Computed values

tetragonal ordered Hf$_{0.5}$Zr$_{0.5}$Ge$_{0.5}$Si$_{0.5}$S$_{4}$ [I$\bar{4}$] / MACE-MPA-0 (machine-learned potential) / heat of formation: -0.86 eV per atom
rhombohedral ordered LiTa$_{0.5}$Nb$_{0.5}$O$_{3}$ [R$\bar{3}$] / PW91 (remark: doubtful: it includes the strain energy of another functional's geometry) / heat of formation: -2.73 eV per atom
triclinic Mg$_{3}$Cd$_{2}$ZnSe$_{6}$ [P1], P1 ordering, 60% unlike pairs / DFT (PBEsol) / heat of formation: -0.90 eV per atom
HfSSe [P-3m1] / DFT-LDA (remark: doubtful: it includes the strain energy of another functional's geometry) / heat of formation: -1.50 eV per atom